DFT results

compound, space group, system, functional, remark, decrease in the lattice contribution to the thermal conductivity at 300 K [%], excess thermal resistivity at 300 K [m K/kW]
alpha-alumina, R-3c, "In replacing Al (In(Al)), charge state 0, defect concentration 1×10²⁰ cm⁻³, orientational average", r²SCAN + T-matrix and Boltzmann transport, this method missed its lab check, 26, 9.0